Computed values

Crystal, Space group, System, Method, Remark, Result
PtFe₄Mo, "F-43m, no. 216", "Pb-for-Mo substitution (Pb_Mo), 1 in 4", AM05, doubtful, "near-Fermi-level density of states (DOS, window half-width ≈ 0.4 eV) 0.931 states/eV per atom; spin polarization near the Fermi level -12.46 %; total magnetic moment per cell 31.45 μ_B; maximum spin magnetic moment on a single atom 2.097 μ_B"
In₂Ir₂Sr, "P4/nmm, no. 129", "neutral Ir monovacancy (V_Ir) (4-fold site), 30-atom cell, from the pure elements", HSE06, doubtful: it includes the strain energy of another functional's geometry, defect formation enthalpy ΔHf 0.0 eV
Ga₂FeY₈, "C2/m, no. 12", -, PBEsol, -, formation energy -0.2 eV atom⁻¹
In₃Cu₂RhMg₃(10-10) slab, "P-62m, no. 189", 19.7 Å film, r2SCAN, -, surface energy σ 0.9 J/m²
BiAsTe3, P21/m, -, PBEsol, -, unit-cell parameter a 7.075 Å; unit-cell edge length b 4.157 Å; unit cell dimension c 11.00 Å; theoretical density 6.944 g/cm3; average nearest-neighbor distance 2.899 Å; interaxial angle β in the conventional cell 99.63 degrees
Fe4CoPt3, I4/mmm, "(100) surface, 7.5 Å film", r2SCAN, -, surface energy σ 2.3 J/m²
GaCu₂Ni₃(100) slab, "Cmmm, no. 65", 7.3 Å film, HSE06, -, "near-Fermi-level density of states (DOS, window half-width ≈ 0.2 eV) 0.366 states/eV per atom"
Zn₂Cd₃MgSe₆, "Cm, no. 8", "As-for-Se substitution (As_Se) (site 4 of 6), 1 in 18", HSE06, doubtful: it includes the strain energy of another functional's geometry, substitutional energy 2.7 eV
GaPtZr, "P-62m, no. 189", -, PBEsol, -, computed band gap 0.0 eV
ordered Cd₀.₈₇₅Zn₀.₁₂₅S, "Imm2, no. 44", -, r2SCAN, -, unit-cell parameter a 7.721 Å; unit-cell edge length b 10.75 Å; unit cell dimension c 7.739 Å
InAg₂Au, "I-4m2, no. 119", "Sn-for-In substitution (Sn_In), 1 in 8", HSE06, -, substitutional energy 0.3 eV
AlCuFeTi, "F-43m, no. 216", -, TM, -, "near-Fermi-level density of states (DOS, window half-width ≈ 0.2 eV) 0.777 states/eV per atom; Fermi velocity averaged over the Fermi surface 3.249 10⁵ m/s"
Ge₅Si(001) slab, "P2₁/m, no. 11", "9.7 Å film, hydrogen-capped", r2SCAN, -, excess energy per unit surface area vs. the bulk and free H₂ molecules 0.204 J/m²
CaZnAsH, R-3m, "neutral H vacancy, 56-atom cell", r2SCAN+D3(BJ), -, total magnetic moment per cell 1 μ_B; maximum spin magnetic moment on a single atom 0.115 μ_B
Sr4Mg5La, P4/mmm, "(110) surface, 8.6 Å film", HSE12s, doubtful: it includes the strain energy of another functional's geometry, surface energy σ 0.5 J/m²
PdZnIn4, P4/mmm, "Tl substituting for In, 1 in 16", PET-MAD-S 1.6 (machine-learned potential), -, substitutional energy 0.5 eV